Calculated properties

Formula, Space group, Case, Functional, Remark, Result
Al(dmap)(CH3)2 adsorbed on Al-terminated θ-CuAl2(001), -, dmap: 1-dimethylamino-2-propoxide, rev-vdW-DF2, -, zero-point energy change on adsorption 0.02 eV; net Bader charge on the adsorbate -0.60 e; work function change on adsorption (one adsorbate per 1.83 nm²) -0.69 eV; highest harmonic wavenumber of the adsorbate 3057 cm-1
L12 NbRu3, -, -, RPBE + Boltzmann transport, the same calculation in r2SCAN missed its lab check; the mean free path is too short for Boltzmann transport to be reliable, "electron mean free path at 295 K, as ρλ over the phonon-limited resistivity 3.57 nm; current-weighted electron mean free path at 295 K 4.70 nm"
4H-SiC, P63mc, "F on C's site next to a vacancy of Si, 4H polytype, charge -2, spin 1/2, on the hexagonal site of Si and the quasi-cubic site of C, about C1 symmetry, nucleus: C with 3 Si at 1.79 to 1.80 Å, 3.38 Å from the atom with the most spin", HSE06, -, isotropic ¹³C hyperfine coupling a 21.7 MHz; axial ¹³C hyperfine coupling b (A∥ = a + 2b) 4.73 MHz; net spin on the atom (in its Voronoi cell) 0.050 electrons; net s spin on the atom (in its PAW sphere) 0.004 electrons; net p spin on the atom (in its PAW sphere) 0.026 electrons
"indium zinc oxide (amorphous, 1 In per 5 Zn)", -, "O atom (bonded to 1 In and 3 Zn; 3.16 Å from the defect) at interstitial H (charge -1; as H on metal; nearest metals Zn at 1.7 Å, Zn at 1.9 Å, In at 2.5 Å, Zn at 2.6 Å and Zn at 2.7 Å)", HSE06 on r2SCAN geometries, such values missed their lab check; a learned potential made the glass; usually not the lowest form at this charge, quadrupole coupling C_Q of ¹⁷O 2.04 MHz
Ni-substituting Mg at the [001] symmetric tilt Σ5 (310) grain boundary in CsCl-type NiAl, -, areal solute density 1/0.78 nm⁻², r2SCAN, not checked against measurements; the host has moments that may be an artifact, Rice-Wang change in the work of separation per solute atom (negative if embrittling) (solute at its most stable site on either fracture surface) -1.73 eV; change in the work of separation per area (solute at its most stable site on either fracture surface) -0.36 J/m²; free-surface segregation energy from a substitutional site in bulk NiAl (negative if bound) (solute at its most stable site on either fracture surface) -2.86 eV
β-Si3N4(0001) surface with 6.0 NH2 and 6.0 NH groups per nm², -, "C atom (in C6H18N3Zr; bonded to 3 H and N; one of 6 alike) of the adsorbed product of the step N-H* + Zr(NMe2)4 → N-Zr(NMe2)3* + HNMe2, θ = 0.67 nm⁻²", r2SCAN+rVV10, the product may have lower forms, shortest bond length C-H 1.09 Å; longest bond length C-H 1.10 Å; bond length C-N 1.45 Å; height above the adsorbate-free surface's top heavy atom 3.2 Å
gaseous NiF(dmap)⁺, -, "doublet, cation of: (1-dimethylamino-2-propoxo)fluoronickel", ωB97X-D3(BJ), -, zero-point energy 4.853 eV
clean molybdenum (110) surface, -, "reaction Mo(NtBu)2(NMe2)2 → Mo(NtBu)(NMe2)2* + NtBu* (Mo(NtBu)2(NMe2)2 = bis(tert-butylimido)bis(dimethylamido)molybdenum) at a full inhibitor layer of acetylacetone (enol) (bound by Hacac → C5H7O2* + ½ H2; 3.3 per nm²), less one molecule per cell,, 1.54 nm² surface unit cell", rev-vdW-DF2//r2SCAN+rVV10, "not checked against measurements; from a constrained structure, not a true saddle; its electronic state is in doubt", "transition-state energy (relative to the separated reactants) 4.08 eV; activation barrier (from the adsorbed state) 4.86 eV; shift of the transition-state energy by the inhibitor (inhibited less uninhibited surface, each at its best site) 8.28 eV"
an isolated pair of neutral Ne and Nb atoms, -, "lowest electronic state found, classical scattering by the repulsive part of the potential, Ne striking Nb at rest, by laboratory energy", scalar-relativistic r2SCAN, not checked against measurements, nuclear stopping cross section (at 122 eV) 111 eV Å²; nuclear stopping cross section (at 365 eV) 189 eV Å²; nuclear stopping cross section (at 1217 eV) 321 eV Å²; nuclear stopping cross section (at 3652 eV) 442 eV Å²
Ru(EtCp)2 adsorbed on amorphous Al2O3 with 7.2 OH per nm², -, "adsorbed without dissociation, 0.45/nm²", RPBE-D3//r2SCAN+rVV10, "not checked against measurements; one small patch, and a learned potential made the glass; the surface is metastable, as it has a lower form", adsorption energy (negative if bound) -1.07 eV
otherwise Cl-passivated Si(001)-(2 × 1) surface, -, "reaction Si(SiH3)4(g) → Si(SiH3)3* + SiH3* (dissociative adsorption) at the two atoms of one dimer (bare Si and bare Si), 2.36 nm² surface cell", r2SCAN+rVV10, -, "change in the cell's outward dipole (at the transition state, from the surface before the step) 0.22 e Å; change in the cell's outward dipole (with the products adsorbed, from the surface before the step) 0.19 e Å"
low-density amorphous InGaZnO4 (5.53 g/cm³), -, "O atom (bonded to 2 In and 1 Ga; 2.93 Å from the defect) at interstitial H (charge +1; as a hydroxyl; nearest metals In at 2.6 Å, In at 2.6 Å, Ga at 2.8 Å, Zn at 3.1 Å and In at 3.1 Å)", LAK on r2SCAN geometries, such values missed their lab check; a learned potential made the glass; includes a lasting rearrangement of the glass, quadrupole coupling C_Q of ¹⁷O 4.48 MHz
Al(CH3)2ClI* → Al(CH3)ClI* + CH3* reaction on aluminum-terminated γ-TiAl(110), -, -, r2SCAN+rVV10//rev-vdW-DF2, the same calculation in rev-vdW-DF2 missed its lab check; the slab's lower magnetic state isn't used, activation barrier from the adsorbed reactant 1.21 eV
polar orthorhombic (Pca21) ZrO2 with Y on 6.25% of the cation sites and compensating vacancies on 1.56% of the O sites, -, "clamped to the polar phase's (111) plane at +2% biaxial strain, in its own lowest orientation, one quasi-random Zr30Y2O63 cell", LDA, not checked against measurements, energy relative to the polar Pca21 film 0.0 meV per formula unit
α-quartz SiO2, P3221, "interstitial Ag, in its lowest form at each charge", DD-r2SCAN, not checked against measurements, "relaxation volume (charge +2, Fermi level at the valence band top) 7.5 Å³; relaxation volume (charge +2, Fermi level at the conduction band bottom) 48.9 Å³"
polar orthorhombic Hf0.5Zr0.5O2 with Ce substituting for 12.5% of the cations, -, "fully relaxed, one Hf14Zr14Ce4O64 SQS, uniform switching through the tetragonal P4_2/nmc structure", HSE06 on r2SCAN+rVV10 geometries, -, computed band gap (at the transition state) 4.00 eV